compound & symmetry & case & functional & remark & result \\
\hline
GaAs & - & nearest-neighbor Be$_{\mathrm{Ga}}$–V$_{\mathrm{As}}$ pair & r²SCAN & the host may rearrange around Be_Ga–v_As(-2) & (0/2-) level relative to the valence band maximum 0.88 eV \\
Li2W2O7 & P-1 & Mg on Li's site, site 2i at 0.14 0.5 0.77 & r2SCAN with HSE06 band edges & further charges may be stable & (+/0) level relative to the valence band maximum 3.71 eV; (+/0) level's depth below the conduction band minimum 1.40 eV \\
BaSnF4 & P4/nmm & In on Sn's site & r2SCAN+rVV10 with HSE06 band edges & - & (+/-) level relative to the valence band maximum 2.45 eV; (+/-) level's depth below the conduction band minimum 1.96 eV \\
Cu$_{2}$HfTe$_{3}$ & C2/m & point defect H$_{\mathrm{i}}$ & DD-RSH-CAM & - & (0/-) level relative to the valence band maximum 0.02 eV; (0/-) level's depth below the conduction band minimum 0.57 eV \\
cubic ZrOS & - & point defect F$_{\mathrm{O}}$ & r2SCAN with HSE06 band edges & further charges may be stable & (+/0) level relative to the valence band maximum 3.26 eV; (+/0) level's depth below the conduction band minimum 0.28 eV \\
AlSiSe$_{3}$ & P$\bar{3}$1m & point defect V$_{\mathrm{Al}}$ & HSE06 & further charges may be stable & (0/-) level relative to the valence band maximum 0.59 eV; (0/-) level's depth below the conduction band minimum 1.92 eV; (-/2-) level relative to the valence band maximum 1.31 eV; (-/2-) level's depth below the conduction band minimum 1.20 eV; (2-/3-) level relative to the valence band maximum 1.74 eV; (2-/3-) level's depth below the conduction band minimum 0.77 eV \\
Ca$_{5}$Sn$_{2}$As$_{6}$ & Pbam & point defect Pm$_{\mathrm{Ca}}$, 4g (0.13, 0.57, 0) & HSE06 & further charges may be stable; 4f levels left out & (+/0) level relative to the valence band maximum 0.80 eV; (+/0) level's depth below the conduction band minimum 0.00 eV \\
Ba$_{4}$Ga$_{2}$O$_{7}$ & P2$_{1}$/c & point defect K$_{\mathrm{Ba}}$, site multiplicity 4, Wyckoff letter e, coordinates 0.25 0.55 0.79 & r2SCAN with HSE06 band edges & further charges may be stable & (0/-) level relative to the valence band maximum 1.05 eV; (0/-) level's depth below the conduction band minimum 3.99 eV \\
In$_{3}$GaO$_{6}$ & R$\bar{3}$ & point defect In$_{\mathrm{i}}$ & r2SCAN with HSE06 band edges & further charges may be stable & (3+/2+) level relative to the valence band maximum 2.79 eV; (3+/2+) level's depth below the conduction band minimum 0.21 eV; (2+/+) level relative to the valence band maximum 2.90 eV; (2+/+) level's depth below the conduction band minimum 0.09 eV; (+/0) level relative to the valence band maximum 2.97 eV; (+/0) level's depth below the conduction band minimum 0.02 eV \\
luzonite-type In$_{3}$GaAs$_{4}$ & P$\bar{4}$3m & point defect As$_{\mathrm{i}}$ & r2SCAN+rVV10 with HSE06 band edges & - & (+/0) level relative to the valence band maximum 0.58 eV; (+/0) level's depth below the conduction band minimum 0.00 eV \\
BaDy$_{2}$PdO$_{5}$ & P4/mbm & point defect Mg$_{\mathrm{Dy}}$ & r2SCAN with HSE06 band edges & further charges may be stable; 4f levels left out & (0/-) level relative to the valence band maximum 0.64 eV; (0/-) level's depth below the conduction band minimum 3.25 eV \\
C$_{10}$Cl$_{8}$ & P2$_{1}$/c & point defect V$_{\mathrm{Cl}}$, site multiplicity 4, Wyckoff letter e, coordinates 0.25 0.57 0.26 & DD-RSH-CAM & - & (0/-) level relative to the valence band maximum 3.13 eV; (0/-) level's depth below the conduction band minimum 0.97 eV \\
CaInF5 & C2/c & Sm on Ca's site & r2SCAN with HSE06 band edges & 4f levels left out & (+/0) level relative to the valence band maximum 5.60 eV; (+/0) level's depth below the conduction band minimum 1.77 eV \\
LiBeP & P4/nmm & point defect S$_{\mathrm{P}}$ & r2SCAN with HSE06 band edges & - & (+/0) level relative to the valence band maximum 1.75 eV; (+/0) level's depth below the conduction band minimum 0.02 eV \\
double perovskite Ca$_{2}$MgWO$_{6}$ & - & point defect Mg$_{\mathrm{W}}$ & HSE06 & - & (-/3-) level relative to the valence band maximum 2.12 eV; (-/3-) level's depth below the conduction band minimum 2.73 eV; (3-/4-) level relative to the valence band maximum 2.59 eV; (3-/4-) level's depth below the conduction band minimum 2.26 eV \\
Zr$_{2}$Pt$_{2}$GaSb & I$\bar{4}$2d & point defect V$_{\mathrm{Ga}}$ & DD-RSH-CAM & - & (2-/3-) level relative to the valence band maximum 0.98 eV; (2-/3-) level's depth below the conduction band minimum 0.24 eV \\
α-AlF3 & R-3c & Be on Al's site & DD-RSH-CAM & - & (3+/2+) level relative to the valence band maximum 2.86 eV; (3+/2+) level's depth below the conduction band minimum 12.78 eV \\
ZnO & - & nearest-neighbor Cu$_{\mathrm{Zn}}$–V$_{\mathrm{O}}$ pair & r²SCAN & - & (2+/+) level relative to the valence band maximum 0.61 eV; (+/-) level relative to the valence band maximum 0.91 eV \\
PtO$_{2}$N$_{2}$ & R$\bar{3}$m & point defect H$_{\mathrm{i}}$ & DD-RSH-CAM & - & (+/0) level relative to the valence band maximum 2.95 eV; (+/0) level's depth below the conduction band minimum 1.80 eV; (0/-) level relative to the valence band maximum 3.57 eV; (0/-) level's depth below the conduction band minimum 1.19 eV \\
hexagonal La$_{2}$O$_{3}$ & P$\bar{3}$m1 & nearest-neighbor N$_{\mathrm{O}}$–V$_{\mathrm{O}}$ pair & PBE0 & the host may rearrange around N_O–v_O(+8); N_O–v_O(+8) may not be converged; N_O–v_O(+7) has rearranged away from the named sites; N_O–v_O(+7) may not be converged; a level of N_O–v_O may be missing & (8+/7+) level relative to the valence band maximum 0.91 eV \\
K$_{2}$LiAlH$_{6}$ & R$\bar{3}$m & point defect Li$_{\mathrm{K}}$, Wyckoff site 6c, atomic coordinates 0, 0, 0.29 & HSE06 & - & (2+/0) level relative to the valence band maximum 1.22 eV; (2+/0) level's depth below the conduction band minimum 2.46 eV \\
Li2B6O9F2 & Cc & Be on B's site, site 4a at 0.04 0.37 0.6 & HSE06 & further charges may be stable & (0/-) level relative to the valence band maximum 1.81 eV; (0/-) level's depth below the conduction band minimum 6.31 eV \\
InGaZnO$_{4}$ & P2/m & nearest-neighbor V$_{\mathrm{In}}$–H$_{\mathrm{i}}$ pair, modeled as an ordered alloy & HSE06 & the host may rearrange around v_In–H_i(+1) & (+/-) level relative to the valence band maximum 1.09 eV; (+/-) level's depth below the conduction band minimum 1.89 eV \\
Zn$_{2}$Si$_{2}$As$_{3}$P & C2 & point defect Si$_{\mathrm{Zn}}$ & r2SCAN with HSE06 band edges & - & (2+/+) level relative to the valence band maximum 1.14 eV; (2+/+) level's depth below the conduction band minimum 0.65 eV; (+/0) level relative to the valence band maximum 1.42 eV; (+/0) level's depth below the conduction band minimum 0.37 eV \\